- orthorhombic Sc₃Hg₄C (space group Immm, no. 71): r²SCAN magnetic moment 0.1 μB per atom
- tetragonal Cs₄Rb₂Br₃Cl₃ (space group I4/mmm, no. 139): r2SCAN+rVV10 calculated band gap 5.6 eV
- ScTiSi2 (space group P21/m): r²SCAN density 3.79 g/cm³, energy above competing phases 53 meV/atom, cohesive energy 5.29 eV/atom, states at Fermi level 0.50 per eV per atom
- orthorhombic Mg₂(SeO₃)(TeO₃) (space group Pmn2₁, no. 31): r²SCAN calculated band gap 4.2 eV
- NbOCl2 (space group C2/c): r²SCAN volume 21 Å³ per atom
- monoclinic KHCO₃ (potassium hydrogen carbonate) (space group P2₁/c, no. 14): PBE0 calculated band gap 7.5 eV
- rhombohedral KTlI₂ (space group R3̄m, no. 166): r²SCAN formation energy -1.2 eV per atom
- Cr2Pt4Ge (space group I4/mmm): PBE formation energy -0.3 eV per atom
- Na(NH3)BH4 (space group Cc), no spin: r²SCAN formation energy -0.4 eV per atom
- rhombohedral KOsO₃ (space group R3̄, no. 148): HSE06 calculated least direct gap 2.21 eV
- Cu3AlS3 (space group R-3): HSE06 formation energy -0.5 eV per atom
- Cs2LiAgCl6 (space group I4/mmm): HSE06 calculated least direct gap 1.52 eV
- monoclinic CoP₂I₆ (space group C2/c, no. 15): r2SCAN+U+rVV10 formation energy -0.1 eV per atom
- Au7Cd (space group P-6m2), (0001) surface: r²SCAN surface energy 0.8 J/m²
- rhombohedral ordered NiSe₁.₅S₀.₅ (space group R3̄, no. 148), no spin: r2SCAN+rVV10 formation energy -0.3 eV per atom
- tetragonal Cu₃Cl₄ (space group I4̄2m, no. 121): r2SCAN+rVV10 (remark: the magnetic order is undecided) magnetic moment 0.1 μB per atom
- Gd3PbN (space group Pm-3m): r²SCAN volume 23 Å³ per atom
- tetragonal Eu₂IBrF₂ (space group P4mm, no. 99): r2SCAN+U, with Eu²⁺ and U = 5 eV position of the lowest empty 4f level by r2SCAN+U 11.8 eV, position of the highest filled 4f level by r2SCAN+U 1.2 eV
- monoclinic Ac₂AlTiO₆ (space group C2/m, no. 12): r2SCAN+U formation energy -3.6 eV per atom
- monoclinic LiFe₃OsO₈ (space group Cm, no. 8): r²SCAN magnetic moment 0.0 μB per atom
- Ca6OsGa2 (space group Immm): r²SCAN calculated band gap 0.0 eV
- orthorhombic Ag₂FeO₃ (space group Cmc2₁, no. 36): r²SCAN calculated band gap 0.4 eV
- cubic SnF₃ (space group Pm3̄m, no. 221): PBE volume 20 Å³ per atom
- tetragonal CsAcSnO₄ (space group I4mm, no. 107): r2SCANh calculated band gap 4.0 eV